Calculated properties

Within WC, TiSi2O6 [C2/c] is found to have a calculated bandgap of 3.40 eV.
A neutral vacancy on the sulfur sublattice in MnS [No. 166] (supercell of 28 atoms, under manganese-rich conditions) was studied in r²SCAN, where its defect formation enthalpy ΔHf equals 1.81 eV.
The (11-20) surface of TaMoCN [P3m1] (5.8 Å film) was studied in PBEsol, where its γ_surf equals 2.80 J/m².
The (0001) surface of HfZr3 [P63/mmc] (7.6 Å film) was studied in PBEsol, where its average nearest-neighbour interatomic distance equals 3.053 angstrom, its vertical distance between the film's topmost and bottommost nuclei equals 4.911 angstrom and its min. internuclear distance equals 3.043 angstrom.